Calculated properties

| crystal | space group | case | theory | remark | result |
|---|---|---|---|---|---|
| Rh | Fm-3m | Mo on Rh's site | PBEsol on r2SCAN geometries | not checked against measurements | heat of solution of Mo from bulk molybdenum -0.98 eV |
| low quartz (silica) | - | (As$_{Si}$–B$_{Si}$) defect complex, charge 0, atom: As with 4 O at 1.64 to 1.71 Å, part of the defect | r2SCAN meta-GGA | - | QTAIM atomic charge of As in the ground state 2.78 e |
| m-hafnia | - | (W$_{Hf}$–Va$_{Hf}$) defect complex, most stable geometry for each charge state | DD-r2SCAN | not checked against measurements | trap level E$_t$ − E$_v$ (-2/-3) 4.29 eV; d(E$_T$ − E$_V$)/dp, -2/-3 level 16 meV/GPa; pressure coefficient of the energy separation from the (-2/-3) level up to the CBM -8 meV/GPa |
| amorphous InGaZnO$_4$ with a low mass density of 4.75 g cm⁻³ | - | O atom (bonded to 1 In, 1 Ga and 1 Zn; 3.02 Å from the defect) at interstitial H (charge -1; as H on metal; nearest metals Zn at 1.6 Å, In at 2.1 Å, Zn at 2.1 Å, Ga at 3.0 Å and In at 3.2 Å) | LAK on r2SCAN geometries | such values missed their lab check; a learned potential made the glass; usually not the lowest form at this charge | ¹⁷O quadrupolar coupling constant C_Q 3.83 MHz |
| P42/nmc-phase ZrO$_2$ with 6.25% Sc cation substitution, charge-compensated by vacancies on 1.56% of O sites, plus uncompensated vacancies on another 3.12% of O sites | - | stress-free, Zr$_{30}$Sc$_2$O$_{61}$ SQS supercell, one configuration | r2SCAN+rVV10 | not checked against measurements | ⟨ε$_∞$⟩ 5.47 |
| silicon vacancy defect on the (10$\bar{1}$0) surface (Si termination) of C40-structured TaSi$_2$ | - | lowest-energy surface reconstruction found within the (1×1) cell | RPBE | the same calculation in r2SCAN missed its lab check on pure metals' adatoms; a lower form of the defect may exist; this form of the face wouldn't be stable in equilibrium | migration energy barrier in the [010] direction 1.06 eV; activation energy for diffusion along [010] (formation + migration), stoichiometric crystal at 300 °C 1.30 eV; migration barrier perpendicular to [010] 2.03 eV; diffusion activation energy Q = E$_f$ + E$_m$ across [010], stoichiometric crystal at 300 °C 2.27 eV |
| gaseous Si3H8 | - | name: trisilane | ωB97M-V//ωB97X-D3(BJ) | not checked against measurements; the ion is at best metastable | adiabatic electron affinity (EA_a) -0.14 eV; VDE (anion) 0.85 eV |
| the second intermediate in the aqueous cleavage of the Si-Sn bond of SiH3-SnH3 (a cluster model of SiGeSn) by HF2⁻ | - | 3 further explicit waters, etchant at 1 mol/L, associative path; at this point: with the bond broken and a new group on the center | ωB97M-V/SMD//B3LYP-D4 | - | Wiberg bond order (WBO) of the silicon–tin bond to the leaving group 0.12; central Si atomic charge (IAO) 0.92 e; IAO charge on the leaving Sn 0.06 e; Wiberg bond index of the newly formed Si–F bond 0.44 |
| solid Sn(C9H18NO)(hmds) (C9H18NO has SMILES CC(C)(C)N=C([O-])C(C)(C)C) | - | crystal of discrete molecules packed in P21/c, 4 f.u. in the primitive cell | rev-vdW-DF2 | - | mass density 1.363 g/cm3; unique-axis lattice constant 14.699 Å |
| diamond cubic Si | Fd-3m | interstitial Sc, charge +2, spin 1/2, about C3v symmetry, nucleus: Si with 4 Si at 2.34 to 2.48 Å and 1 Sc at 2.83 Å, 2.83 Å from the atom with the most spin, mean of 3 alike | HSE06 hybrid DFT | the isotropic part lacks core polarization | Fermi-contact hyperfine coupling a for silicon-29 -5.99 MHz; silicon-29 dipolar hyperfine coupling constant (A∥ − A$_{iso}$)/2 -7.84 MHz |
| a-In-Zn-O (In:Zn = 1:5) containing an H_i defect | - | site average | HSE06 (relaxed in HSE06) + transition-state theory with r2SCAN prefactors | a learned potential made the glass; not checked against measurements | log10 of the proton hop rate (s⁻¹) to another O, lowest-barrier hop, charge state +1, 100 °C 5.2; log10 of the proton hop rate (s⁻¹) to another O, lowest-barrier hop, charge state +1, 250 °C 7.5; log10 of the proton hop rate (s⁻¹) to another O, lowest-barrier hop, charge state +1, 400 °C 8.8 |
| beta-silicon nitride | P6$_3$/m | O$_{i}$ defect, net spin moment: 1 μB for charge -1, 0 μB for charge -2 | HISS | one charge is never the lowest (negative U); one vibration describes it poorly; such values missed their lab check | Huang–Rhys factor in charge state -1, starting from the geometry of charge state -2 30; 1D effective phonon energy ħΩ, charge -1, -1/-2 CCD 39 meV; Huang–Rhys factor in charge state -2, starting from the geometry of charge state -1 49; 1D effective phonon energy ħΩ, charge -2, -1/-2 CCD 44 meV; emission linewidth at 0 K for electron capture by the -1 charge state 0.49 eV |
| wurtzite AlN alloyed with Zn and Hf at 16.7% and 16.7% of the cation sites, respectively | - | (0001) film, +1% epitaxial strain, one Al$_{32}$Zn$_8$Hf$_8$N$_{48}$ SQS supercell, single-domain state | DFT (PBEsol) | not checked against measurements | piezoelectric stress constant e33 2.54 C m⁻²; piezoelectric stress constant e31 -0.64 C m⁻²; piezoelectric stress constant e15 -0.25 C m⁻²; effective e$_{31}$ of a clamped film -2.02 C m⁻² |
| cubic BAs | F-43m | interstitial N, charge -1, no free-carrier scattering, 1e20 defects/cm³ | HSE06 (partly with r2SCAN force constants) + T-matrix and Boltzmann transport | the same calculation in r2SCAN missed its lab check on dopants that give free carriers; from a small supercell, whose images affect the defect strongly; rough, as an atom is too loosely held to be harmonic; rough, as it relaxed to another structure than r2SCAN's; that move may be an artifact of one k-point; rough, as its distortion may be an artifact of one k-point | average inverse relaxation time for phonon-defect scattering at 1.5 THz (force-constant change ΔK only) 0.087 ns⁻¹; average inverse relaxation time for phonon-defect scattering at 2 THz (force-constant change ΔK only) 0.34 ns⁻¹; average inverse relaxation time for phonon-defect scattering at 3 THz (force-constant change ΔK only) 8.5 ns⁻¹; average inverse relaxation time for phonon-defect scattering at 4 THz (force-constant change ΔK only) 50 ns⁻¹; average inverse relaxation time for phonon-defect scattering at 6 THz (force-constant change ΔK only) 43 ns⁻¹; average inverse relaxation time for phonon-defect scattering at 8 THz (force-constant change ΔK only) 29 ns⁻¹ |
| the reaction SiI2OC(CH3)(CHC(CH3)(O))* → SiIOC(CH3)(CHC(CH3)(O))* + I* on Si-terminated CoSi2(111) | - | - | RPBE//rev-vdW-DF2 | - | barrier height from the adsorbed reactant to the transition state 0.09 eV |
| gaseous SiH(OSiH3)⁻ | - | doublet, anion of: hydrido(siloxo)silicon | ωB97X-D3(BJ) | - | zero-point energy 0.972 eV; lowest harmonic wavenumber ν̃_min 150 cm-1; highest harmonic frequency ω$_{max}$ 2197 cm-1 |
| Be-doped tetragonal (P42/nmc) ZrO$_2$ with Be on 3.12% of cation sites and compensating vacancies on 1.56% of O sites | - | epitaxially strained to the (001) plane of the polar phase at 0% biaxial strain, in its own lowest-energy orientation, single Zr$_{31}$BeO$_{63}$ SQS | DFT-LDA | not checked against measurements | shortest axis of the pseudocubic unit cell 5.015 Å; median of the three pseudocubic lattice parameters 5.034 Å; length of the longest pseudocubic cell edge 5.208 Å |
| Si(001)-2x1:H containing one As atom in the subsurface position right below the reaction site | - | reaction H* + H* → H2(g) (recombinative desorption) at neighbouring atoms of two dimers in one row (Si-H and Si-H), periodic surface cell, 2.36 nm² | rev-vdW-DF2//r2SCAN+rVV10 | r2SCAN+rVV10 missed its lab check on barriers | E$_{act}$ 1.50 eV; reverse barrier from the adsorbed products 0.37 eV |
| amorphous multicomponent oxide with In, Ga and Zn cations in a mole ratio of 1:2:1 | - | O atom (bonded to 1 In and 2 Ga; 2.83 Å from the defect) at an O vacancy (charge 0; the missing O was bonded to 2 Ga and 1 Zn; nearest metals Zn at 1.6 Å, Ga at 1.6 Å, Ga at 1.6 Å, Ga at 3.1 Å and Ga at 3.3 Å) | r2SCAN meta-GGA | not checked against measurements; a learned potential made the glass; with the core hole its sign may differ | initial-state O 1s binding energy relative to the average for oxygen in the defect-free film 0.18 eV; O 1s BE shift (initial state only, same atom, defective minus pristine) -0.01 eV |
| (110) surface of molybdenum, initially bare, with 4.8 bromine atoms added per square nanometer | - | recoil ejection of Br from the surface, individual trajectory of bromine recoiling perpendicularly outward from the very top of the slab, initial kinetic energy 4.395 eV, 3 Br–Mo bonds to the surface, 0 K, 0.84 nm² cell | r2SCAN molecular dynamics | the fragment may still share charge with the slab where its flight was stopped | displacement of Br along the outward surface normal after 16.59 fs 0.53 Å; displacement of Br along the outward surface normal after 35.61 fs 1.06 Å; displacement of Br along the outward surface normal after 53.97 fs 1.50 Å; displacement of Br along the outward surface normal after 79.98 fs 2.03 Å; displacement of Br along the outward surface normal after 111.11 fs 2.56 Å; displacement of Br along the outward surface normal after 140.53 fs 3.01 Å |
| 4H-silicon carbide | - | Cu$_{Si}$ defect, 4H polytype, charge -1, spin 1, on the hexagonal site of Si, about C3v symmetry, nucleus: C with 3 Si at 1.82 Å and 1 Cu at 2.00 Å, 2.0 Å from the atom with the most spin | PBEsol on HSE06 geometries | not fully relaxed | isotropic HFCC for ¹³C -2.37 MHz; ¹³C anisotropic hyperfine parameter b (A∥ = a + 2b) -0.52 MHz; Voronoi spin population of the atom 0.040 electrons |
| elementary step CH$_3$C(CH$_2$)CH$_3$* → CH$_3$C(CH)CH$_3$* + H* at the Al/Co-terminated (110) surface of CoAl | - | - | harmonic transition-state theory on RPBE//rev-vdW-DF2 | - | log10 of the rate constant of the forward reaction in s⁻¹ at 200 °C 10.3; log10 of the rate constant of the forward reaction in s⁻¹ at 300 °C 10.9; log10 of the rate constant of the forward reaction in s⁻¹ at 400 °C 11.3; log10 of the reverse rate coefficient in s⁻¹ per surface site at 300 °C, for unit coverages of the reacting species 8.2; log10 of the fraction of gas-phase collisions with the surface that lead to reaction at 300 °C -6.5 |
| interstitial H at the coincidence interface of Al3Sc(111) with two sheets of graphene | - | 1 solute per 0.87 nm², 3:16 surface-cell coincidence, twist 30°, graphene strain 1.8% and 1.8% | r2SCAN+rVV10 | the same calculation in r2SCAN missed its lab check; an idealized interface, with no sites tried inside the graphene | change in ideal cleavage energy per impurity atom with the impurity staying on graphene (Rice–Wang, negative if weakening) 1.90 eV; change in the work of separation per area (solute on the graphene fracture surface) 0.35 J/m² |
| H diffusion toward the bulk at the tetragonal WSi$_2$(112) surface with Si termination | - | H coverage 9.7 nm⁻² (8 per cell), least strongly bound atom, lowest-energy adsorption site → lowest-energy subsurface site (depth ≤ 2.15 Å), others stay on the surface | rev-vdW-DF2 | not checked against measurements | overall energy barrier without zero-point correction 1.60 eV; zero-point energy correction to the barrier 0 eV; attempt frequency ν$_0$ (T = 300 °C) 6.9e+12 s⁻¹ |